DFT results

formula  space group  functional  remark  energy relative to the composition-weighted average of NiMn and CoMn in their Pm-3m forms [meV per atom]
CoNiMn2  P4/mmm  LDA  doubtful: it includes the strain energy of another functional's geometry  19.03
Co-Ni-Mn compound CoNi3Mn4  Im-3m, #229  r²SCAN  doubtful  -41.85